We ran G0W0@r2SCAN + r2SCAN relaxation energies on the Re_B defect in Al7BN8 in No. 8 (ordered alloy) (remark: spin-orbit coupling matters here, and is left out; less sure for a partly filled d or f shell; the host's gap may be too narrow; not converged with the cell's size; not checked against measurements) and found that its transition level above valence band (+1/0) is 3.27 eV and its transition level above valence band (0/-1) is 4.36 eV. When the N_O defect in bixbyite In2O3 (net spin moment: 2 μB for charge +3, 1 μB for charge +2) is calculated with HSE06, the transition level above valence band (+3/+2) is 1.27 eV and the transition level below conduction band (+3/+2) is 1.34 eV. We ran r2SCAN on the Hf_Al-H_i associate in alpha-Al2O3 (spin magnetic moments of 0 and 1 μB in charge states +2 and +1, respectively, metastable in charge state +1) (remark: one charge is never the lowest (negative U); the pair isn't bound at some charges; this method missed its lab check) and found that its transition level above valence band (+2/+1) is 5.89 eV and its transition level below conduction band (+2/+1) is 1.26 eV. When the Cd_As defect in monoclinic As2Se3 in No. 14 (4e site, 3-fold Se coordination, ⟨d⟩ = 2.42 Å) is calculated with DD-RSH-CAM (remark: this method missed its lab check), the transition level above valence band (+1/-1) is 0.76 eV and the transition level below conduction band (+1/-1) is 1.39 eV. We ran r2SCAN on the Ge_Zr-N_O associate in baddeleyite (O2Zr) (lowest-energy configuration for each charge state) (remark: its two charges lie on unlike sites or axes; not checked against measurements) and found that its transition level above valence band (+1/-1) is 1.42 eV, its pressure coefficient of the transition level's height above the valence band (+1/-1) is 9 meV/GPa and its pressure coefficient of the transition level's depth below the conduction band (+1/-1) is -8 meV/GPa. We ran HSE06 on the Cd_Zr defect in O3PbZr in No. 55 (remark: the host's gap is unsure) and found that its transition level above valence band (0/-2) is 0.66 eV and its transition level below conduction band (0/-2) is 3.26 eV. When an excess Co atom in non-crystalline GeO2 (most stable site in each amorphous cell, cell-averaged) is calculated with r2SCAN (remark: not checked against measurements; a learned potential made the glass; inside a band), the transition level above valence band (+3/+2) is -0.38 eV. We ran DD-r2SCAN on a vanadium atom occupying a silicon lattice site in 4H-CSi (lowest-energy configuration for each charge state) (remark: its two charges lie on unlike sites or axes; not checked against measurements) and found that its transition level above valence band (+1/0) is 1.21 eV, its pressure coefficient of the transition level's height above the valence band (+1/0) is 11 meV/GPa and its pressure coefficient of the transition level's depth below the conduction band (+1/0) is -8 meV/GPa. When the Na_Al defect in ordered In0.25Al0.75P in No. 215 (ordered alloy) is calculated with HSE06 (remark: the host's gap may be too narrow), the transition level above valence band (+1/0) is 0.14 eV, the transition level below conduction band (+1/0) is 2.26 eV, the transition level above valence band (0/-1) is 0.66 eV, the transition level below conduction band (0/-1) is 1.74 eV, the transition level above valence band (-1/-2) is 1.02 eV and the transition level below conduction band (-1/-2) is 1.38 eV. We ran r2SCAN on the Be_Ga-Fe_Ga associate in beta-Ga2O3 in No. 12 (lowest-energy configuration for each charge state) (remark: not checked against measurements) and found that its transition level above valence band (+1/0) is 0.71 eV, its pressure coefficient of the transition level's height above the valence band (+1/0) is 15 meV/GPa and its pressure coefficient of the transition level's depth below the conduction band (+1/0) is 30 meV/GPa. We ran r2SCAN on the Vac_Ge-F_i associate in Ge (lowest-energy configuration for each charge state) (remark: one charge would lose its carrier to a band) and found that its transition level above valence band (+1/0) is -0.03 eV, its pressure coefficient of the transition level's height above the valence band (+1/0) is -12 meV/GPa and its pressure coefficient of the transition level's depth below the conduction band (+1/0) is 58 meV/GPa. When O on B's site beside O on N's site in free-standing monolayer h-BN is calculated with dielectric-dependent range-separated hybrid r2SCAN (remark: the same atoms are lower as another defect; such values missed their lab check), the transition level above valence band (+1/0) is 1.06 eV, the transition level relative to the vacuum level (+1/0) is -6.78 eV, the transition level above valence band (0/-1) is 5.96 eV and the transition level relative to the vacuum level (0/-1) is -1.88 eV. We ran DD-RSH-CAM on the Re_Ga defect in ordered Ga0.25Al0.75P in No. 215 (ordered alloy) (remark: spin-orbit coupling matters here, and is left out; less sure for a partly filled d or f shell) and found that its transition level above valence band (+2/+1) is 0.37 eV, its transition level below conduction band (+2/+1) is 2.09 eV, its transition level above valence band (+1/0) is 0.94 eV, its transition level below conduction band (+1/0) is 1.52 eV, its transition level above valence band (0/-1) is 2.23 eV and its transition level below conduction band (0/-1) is 0.23 eV. When Ru on Sn's site in Zn2SnO4 in P4122 is calculated with DD-RSH-CAM (remark: less sure for a partly filled d or f shell; the host's gap may be too wide), the transition level above valence band (+1/0) is 2.64 eV, the transition level below conduction band (+1/0) is 2.14 eV, the transition level above valence band (0/-1) is 4.03 eV and the transition level below conduction band (0/-1) is 0.75 eV. We ran HSE06 on Rh on Dy's site in Dy2O3 in Ia-3 (on the 8a site with 6 O neighbours at a mean 2.28 Å) (remark: less sure for a partly filled d or f shell; a charge may not be stable; the host's gap may be too narrow) and found that its transition level above valence band (-2/-3) is 5.26 eV, its transition level below conduction band (-2/-3) is 0.21 eV, its transition level above valence band (-3/-4) is 5.39 eV and its transition level below conduction band (-3/-4) is 0.07 eV. When the Al_Si-Sn_Si associate in low quartz (O2Si) (net spin moment: 1 μB for charge 0, 0 μB for charge -1) is calculated with r2SCAN (remark: the pair isn't bound at some charges; this method missed its lab check), the transition level above valence band (0/-1) is 0.91 eV and the transition level below conduction band (0/-1) is 5.70 eV. We ran r2SCAN+rVV10 with HSE06 band edges + a hydrogenic model with r2SCAN's band mass on a Gd dopant on a Ge site in triclinic Ge4Se3S in P-1 (an ordered alloy, on the 2i site with 1 S + 2 Se neighbours at a mean 2.53 Å) (remark: this method missed its lab check; 4f levels left out) and found that its transition level above valence band (+1/0) is 1.44 eV and its transition level below conduction band (+1/0) is 0.01 eV. We ran DD-RSH-CAM on the F_i defect in alpha-OSn in No. 129 (remark: an unsure finite-size correction; a lower state may be missing; the host's gap may be too wide; this method missed its lab check) and found that its transition level above valence band (+1/-1) is 0.42 eV. We ran HSE06 on the In_Sn-In_Sn associate in rutile O2Sn in No. 136 (lowest-energy configuration for each charge state) (remark: the pair may not be bound; not checked against measurements) and found that its transition level above valence band (-1/-2) is 1.15 eV, its pressure coefficient of the transition level's height above the valence band (-1/-2) is 2 meV/GPa and its pressure coefficient of the transition level's depth below the conduction band (-1/-2) is 53 meV/GPa. When the Ti_W defect in 2H-S2W in No. 194 (net spin moment: 0 μB for charge 0, 1 μB for charge -1) is calculated with r2SCAN (remark: this method missed its lab check), the transition level above valence band (0/-1) is 0.09 eV and the transition level below conduction band (0/-1) is 1.00 eV. When the Rh_Mo defect in 3R-MoS2 in No. 160 is calculated with G0W0@r2SCAN + r2SCAN+rVV10 relaxation energies (remark: less sure for a partly filled d or f shell; a charge may not be stable; not converged with the cell's size; not checked against measurements), the transition level above valence band (-1/-2) is 1.36 eV. We ran r2SCAN with HSE06 band edges on the P_Zn defect in zinc-blende SZn in No. 216 (remark: a charge may not be stable; the host's gap may be too narrow) and found that its transition level above valence band (-1/-2) is 3.14 eV and its transition level below conduction band (-1/-2) is 0.23 eV. We ran DD-RSH-CAM on As on Y's site in YAG (Y3Al5O12) in Ia-3d (remark: the host's gap may be too wide) and found that its transition level above valence band (0/-2) is 6.14 eV and its transition level below conduction band (0/-2) is 1.94 eV. When the C_O-Sn_Hf associate in monoclinic HfO2 (at the O site with 3 Hf neighbors (average distance 2.08 Å), spin moment 1 μB in the +3 charge state and 0 μB in the +2 charge state) is calculated with HSE06 (remark: it has rearranged away from the named sites; one charge is never the lowest (negative U)), the transition level above valence band (+3/+2) is 2.15 eV and the transition level below conduction band (+3/+2) is 3.57 eV. When the Na_Al defect in AlN is calculated with DD-RSH-CAM, the transition level above valence band (+1/0) is 1.58 eV, the transition level below conduction band (+1/0) is 4.82 eV, the transition level above valence band (0/-1) is 2.05 eV and the transition level below conduction band (0/-1) is 4.35 eV. We ran r2SCAN with HSE06 band edges on Fe on Zn's site in MgZn7Se8 in F-43m (an ordered alloy, on the 24g site with 4 Se neighbours at a mean 2.46 Å) (remark: less sure for a partly filled d or f shell; the host's gap may be too narrow; this method missed its lab check) and found that its transition level above valence band (+1/0) is 0.83 eV and its transition level below conduction band (+1/0) is 1.67 eV. When Sn on As's site in InAl3As4 in P-43m (an ordered alloy) is calculated with DD-RSH-CAM (remark: this method missed its lab check), the transition level above valence band (+1/0) is 0.36 eV, the transition level below conduction band (+1/0) is 1.90 eV, the transition level above valence band (0/-1) is 0.80 eV and the transition level below conduction band (0/-1) is 1.46 eV. When the C_i defect in ordered AlSb0.125As0.875 in No. 216 (ordered alloy) is calculated with r2SCAN with HSE06 band edges (remark: a charge may not be stable; a lower state may be missing), the transition level above valence band (-1/-2) is 1.62 eV and the transition level below conduction band (-1/-2) is 0.04 eV. When an excess Ni atom in non-crystalline MgAl2O4 (most stable site in each amorphous cell, cell-averaged) is calculated with HSE06 on r2SCAN geometries (remark: not checked against measurements; a learned potential made the glass; an electronic state is unsure), the transition level above valence band (+1/0) is 4.23 eV and the transition level above valence band (0/-1) is 4.64 eV. When vanadium on In's site in free-standing monolayer InSe is calculated with rev-vdW-DF2 (remark: such values missed their lab check), the transition level above valence band (+1/0) is 0.22 eV, the transition level below conduction band (+1/0) is 1.24 eV, the transition level relative to the vacuum level (+1/0) is -5.94 eV, the transition level above valence band (0/-1) is 1.75 eV, the transition level below conduction band (0/-1) is -0.29 eV and the transition level relative to the vacuum level (0/-1) is -4.41 eV. We ran DD-r2SCAN on the O_C-Sn_C associate in diamond (C) (lowest-energy configuration for each charge state) and found that its transition level above valence band (+1/0) is 1.72 eV, its pressure coefficient of the transition level's height above the valence band (+1/0) is -2 meV/GPa and its pressure coefficient of the transition level's depth below the conduction band (+1/0) is 7 meV/GPa. We ran r2SCAN with HSE06 band edges on the Ag_i defect in tetragonal GeO2 (remark: a lower state may be missing; less sure for a partly filled d or f shell; an unsure finite-size correction; the host's gap may be too narrow) and found that its transition level above valence band (+3/+2) is 0.88 eV and its transition level below conduction band (+3/+2) is 2.88 eV.